rVV10 predicts that HfPtSe2Te2 [P3m1] has a V/N of 27 Å³/atom.